Calculated properties

Within PET-OMat-S (machine-learned potential), Ge$_{3}$Si$_{3}$Ta$_{2}$Ti [C2] is found to have an energy of formation of -0.4 eV/atom. Mo$_{2}$Nb$_{3}$W$_{2}$ [R-3m] was studied in HSE (remark: doubtful: it includes the strain energy of another functional's geometry), where its energy of formation equals -0.1 eV/atom. Cl$_{5}$CsFTcTl [Imm2] was studied in HSE (remark: doubtful: it includes the strain energy of another functional's geometry), where its energy of formation equals -1.3 eV/atom. P$_{2}$SSbSc$_{4}$ [Cmmm] was studied in vdW-DF3-opt2, where its energy of formation equals -1.5 eV/atom. LaMgPd$_{2}$Zn [I-4m2] was studied in SOGGA (remark: doubtful: it includes the strain energy of another functional's geometry), where its energy of formation equals -0.6 eV/atom. rock-salt SnAs [Fm-3m] was studied in r2SCAN+rVV10 (remark: doubtful: it includes the strain energy of another functional's geometry), where its energy of formation equals -0.1 eV/atom. ordered Ba$_{0.75}$Sr$_{0.25}$PdTe [C2] was studied in HSE, where its energy of formation equals -1.4 eV/atom. Within PET-OMat-S (machine-learned potential), V3WC4 [Fmm2] is found to have an energy of formation of -0.2 eV/atom. Within PET-MAD-S 1.6 (machine-learned potential), CSc$_{3}$Zn [Cmcm] is found to have an energy of formation of -0.5 eV/atom. Within r2SCAN+D3(BJ)+SOC, C$_{3}$HfZr$_{2}$ [I4/mmm] is found to have an energy of formation of -1.1 eV/atom. ordered LiBa$_{0.5}$Sr$_{0.5}$Bi [P-3m1] was studied in PET-OMat-S (machine-learned potential), where its energy of formation equals -0.8 eV/atom. Within rVV10, Br$_{2}$Ca$_{3}$O$_{4}$Si [P-1] (remark: doubtful: it includes the strain energy of another functional's geometry) is found to have an energy of formation of -3.0 eV/atom. In$_{2}$Se$_{6}$Ti$_{3}$ [C2/m] was studied in HSE (remark: doubtful: it includes the strain energy of another functional's geometry), where its energy of formation equals -1.0 eV/atom. Within GGA-PBEsol, Li3YAs2 [P-3m1] is found to have an energy of formation of -1.0 eV/atom. Within BEEF-vdW, Co6Al5Ge [Cmmm] (remark: doubtful: it includes the strain energy of another functional's geometry) is found to have an energy of formation of -0.5 eV/atom. Hf2Pt3S7Se3 [Cm] was studied in HSE06+D3(BJ) (remark: doubtful: it includes the strain energy of another functional's geometry), where its energy of formation equals -0.9 eV/atom. Within GGA-PBEsol, Ga$_{2}$OY$_{4}$ [I4/mmm] is found to have an energy of formation of -1.2 eV/atom. Within r²SCAN, AgBa$_{2}$Pd$_{3}$Zn$_{4}$ [C222] is found to have an energy of formation of -0.4 eV/atom. Within MACE-MPA-0 (machine-learned potential), AgLa$_{3}$O$_{6}$ [P2/m] is found to have an energy of formation of -2.8 eV/atom. Ca$_{2}$Pd$_{6}$Sb [C2/m] was studied in rev-vdW-DF2 (remark: doubtful: it includes the strain energy of another functional's geometry), where its energy of formation equals -0.5 eV/atom. Within SevenNet-l3i5 (machine-learned potential), Mn5Co [Cmmm] is found to have an energy of formation of 0.0 eV/atom. ordered In$_{0.625}$Ga$_{0.375}$Se$_{0.75}$S$_{0.25}$ [P3m1] was studied in HSE06+D3(BJ), where its energy of formation equals -0.6 eV/atom. Within LAK, Mg2GeSe4 [I-42m] (remark: doubtful: it includes the strain energy of another functional's geometry) is found to have an energy of formation of -0.9 eV/atom. Pb3SnS2Se2 [P4/mmm] was studied in PET-OMat-S (machine-learned potential), where its energy of formation equals -0.5 eV/atom. Within rVV10, MoS$_{8}$Ti$_{2}$Zr [C2/m] is found to have an energy of formation of -1.3 eV/atom. Within GGA-PBEsol, Ge$_{4}$NiPt$_{3}$Ti$_{4}$ [P-43m] is found to have an energy of formation of -0.8 eV/atom. Within HSE, MoNb$_{3}$NiTi [I4/mmm] is found to have an energy of formation of -0.1 eV/atom. Within rMS-RPBEl, BaGaInPd [R3m] (remark: doubtful: it includes the strain energy of another functional's geometry) is found to have an energy of formation of -0.6 eV/atom. CuNi$_{3}$PdSc [R3m] was studied in optPBE-vdW, where its energy of formation equals -0.4 eV/atom. Within r²SCAN, Au$_{5}$CuSn$_{4}$ [I4] is found to have an energy of formation of -0.1 eV/atom. GaMnPd$_{2}$ [I4/mmm] was studied in r²SCAN, where its energy of formation equals -0.6 eV/atom. As measured, GaMnPd2 (L21, Fm-3m) has a formation enthalpy of -218 kJ/mol. Within OFR2, ordered Sb$_{2}$Se$_{0.5}$Te$_{2.5}$ [Imm2] (remark: doubtful: it includes the strain energy of another functional's geometry) is found to have an energy of formation of 0.0 eV/atom.